compound, symmetry, case, functional, thermopower of the undoped material at room temperature on which the two transport models agree [μV/K]
Ac2BiO2, Cmce, "temperature: 300, bands: hse06", "derived from Boltzmann transport at a constant relaxation time (r2SCAN's bands fitted to HSE06's, with spin-orbit coupling), and from Boltzmann transport with scattering in proportion to the density of states (r2SCAN's bands fitted to HSE06's, with spin-orbit coupling)", 233
HfMoTe2S2, P-3m1, "temperature: 300, bands: hse06", "derived from Boltzmann transport at a constant relaxation time (r2SCAN's bands fitted to HSE06's, with spin-orbit coupling), and from Boltzmann transport with scattering in proportion to the density of states (r2SCAN's bands fitted to HSE06's, with spin-orbit coupling)", -62
wurtzite mercury telluride, -, -, "derived from Boltzmann transport at a constant relaxation time (r2SCAN's bands fitted to HSE06's, with spin-orbit coupling), and from Boltzmann transport with scattering in proportion to the density of states (r2SCAN's bands fitted to HSE06's, with spin-orbit coupling)", -74
ordered Sn0.75Ge0.25, Pmn21, "temperature: 300, bands: hse06", "derived from Boltzmann transport at a constant relaxation time (r2SCAN's bands fitted to HSE06's, with spin-orbit coupling), and from Boltzmann transport with scattering in proportion to the density of states (r2SCAN's bands fitted to HSE06's, with spin-orbit coupling)", 0.0
AlSi6As, P3m1, -, "derived from Boltzmann transport at a constant relaxation time (r2SCAN's bands fitted to HSE06's, with spin-orbit coupling), and from Boltzmann transport with scattering in proportion to the density of states (r2SCAN's bands fitted to HSE06's, with spin-orbit coupling)", -146